DFT-HSE06 predicts that the complex formed by a Cu interstitial defect and O-site S (Cu_i–S_O) in monoclinic HfO2 (space group P2_1/c) (remark: S_O–Cu_i(+6) may not be converged; a level of S_O–Cu_i may be missing) has a metastable (+6/+5) CTL above the VBM of 1.20 eV and a metastable (+6/+5) CTL below the CBM of 4.49 eV.